Simulation summary

PBEsol gives BiCsI6InRb [F-43m, no. 216] an energy of formation of -1.07 eV per atom. rev-vdW-DF2 predicts that PtS12SnTa4 [P-1, no. 2] has an energy of formation of -0.94 eV per atom.